Calculated properties

## the gas-phase protolysis Co(tmeda)Cl2 + CH3OH → Co(tmeda)(CH3O)Cl + HCl, tmeda: tetramethylethylenediamine
r²SCAN-D4//ωB97X-D3(BJ) results
remark: the same calculation in ωB97M-V missed its lab check on transition metals' reaction enthalpies
reaction enthalpy at 298 K: 85.8 kJ/mol

## the reaction Al(CH3)(Cp)* → Al(CH3)* + (Cp)* on Al/Sc-terminated Al3Sc(111)
r²SCAN+rVV10//rev-vdW-DF2 results
remark: this method puts whole depositions too far uphill
reaction energy (each species adsorbed separately): -0.98 eV

## RuCpEt(CO)2 adsorbed on amorphous SiO2 with 2.1 OSiMe3 and 2.1 OH per nm², 0.69 intact molecules per nm²
HSE06-D3//r²SCAN+rVV10 results
remark: not checked against measurements; one small patch, and a learned potential made the glass; the surface is metastable, as it has a lower form
adsorption energy (negative if bound): -0.82 eV

## interstitial hydrogen near the SiO2-on-Si0.75Ge0.25(001) interface, Si0.75Ge0.25 strained to Si, distance from interface 1 8.3 Å into Si0.75Ge0.25, charge +1 structure bonded to 1 Ge + 1 Si, charge -1 structure bonded to 1 Si
r2SCAN meta-GGA results
remark: one site in one model; the same calculation in HSE06 missed its lab check
effective correlation energy U (charge 0): -0.41 eV